{"compound": "barium and tungsten co-doped tetragonal-phase HfO2 (P42/nmc), at 6.25% and 6.25% of cation sites, respectively", "system": "unstressed, disorder represented by a single Hf28Ba2W2O64 quasirandom cell", "method": "r2SCAN+rVV10", "remark": "the tetragonal cell is distorted, and is tetragonal only on average", "effective coordination number of Ba": 7.9, "mean bond length of Ba [Å]": 2.560, "effective coordination number of Hf": 6.6, "mean bond length of Hf [Å]": 2.135, "effective coordination number of W": 4.8, "mean bond length of W [Å]": 1.867}